hexagonal HgI (mercury(I) iodide) (space group P63mc, No. 186), under 0.5 GPa pressure / MACE-MPA-0 (machine-learned potential) (remark: doubtful: it includes the strain energy of another functional's geometry) / ΔH relative to I4/mmm 235.3 meV/atom
tetragonal MoCo2Ti (space group P4/mmm, No. 123), under 10 GPa pressure / LDA (remark: doubtful: it includes the strain energy of another functional's geometry) / ΔH relative to I4/mmm 8.68 meV/atom